Computed values

Calculations on Ca4MnO5 (C2/m, No. 12) with r²SCAN+U (remark: without LO-TO splitting) yield a top zone-centre optical mode of 488 cm-1.